We ran LAK on r²SCAN geometries on an O atom (bonded to 4 In; 3.54 Å from the defect) at interstitial H (charge +1; as a hydroxyl; nearest metals Ga at 2.4 Å, In at 2.6 Å, In at 2.6 Å, In at 2.7 Å and In at 2.9 Å) in amorphous In-Ga oxide (In:Ga = 1:1) (remark: such values missed their lab check; a learned potential made the glass) and found that its ¹⁷O NMR quadrupolar coupling parameter C_Q is 1.52 MHz.
When an isolated Ni atom adsorbed at the B-type ledge of Cu(111) (triangular microfacet geometry) is calculated with transition-state theory on r²SCAN+rVV10 (remark: this method missed its lab check on barriers), the edge-diffusion jump rate per path along the base of the step at 25 °C is 5.3e+06 s⁻¹, the edge-diffusion jump rate per path along the base of the step at 100 °C is 7.3e+07 s⁻¹, the edge-diffusion jump rate per path along the base of the step at 250 °C is 1.5e+09 s⁻¹ and the edge-diffusion jump rate per path along the base of the step at 400 °C is 7.8e+09 s⁻¹.
When a 3-atom Cu cluster on bare IrO2(110) (lowest form found, unreacted with the surface) is calculated with DFT (PBEsol) (remark: the same calculation in r2SCAN+rVV10 missed its lab check; the thin slab distorts), the E/atom above the bulk metal is 0.55 eV and the per-atom atomisation energy of the adsorbed cluster into gas-phase atoms, leaving the clean slab is 3.53 eV.
When the NH3* → NH2* + H* step on rhodium(111) carrying 2.5 preadsorbed N,N'-dimethylacetamidinate (Me-amd) ligands per nm² (1.57 nm² cell, Me-amd: N,N'-dimethylacetamidinate) is calculated with r²SCAN+rVV10//rev-vdW-DF2 (remark: the same calculation in rev-vdW-DF2 missed its lab check on clean surfaces' barriers; the slab's lower magnetic state isn't used), the intrinsic activation energy of the surface step, from the adsorbed reactant is 1.31 eV, the Ea,rev (from separately adsorbed products) is 1.39 eV and the ETS − E(gas-phase reactant) is 0.33 eV.